Computed values

We ran DFT-PBEsol on trigonal KCrOsO₆ (space group P312) (remark: doubtful) and found that its E_form is -1.48 eV atom⁻¹.